DFT results

At the r2SCAN+rVV10 level, magnesium cobalt aluminum oxide (Mg2CoAl3O8) (space group R-3m) shows a ρ_calc of 4.01 g/cc, an energy above the lowest-energy combination of other phases of -1 meV/atom and an E_coh per atom of 5.99 eV per atom. According to r²SCAN, Zr29Si8C8N30 (space group P-3m1) has a ρ_calc of 6.40 g/cc, an energy above the lowest-energy combination of other phases of 33 meV/atom, an E_coh per atom of 7.00 eV per atom and a D(EF) of 0.08 per eV per atom.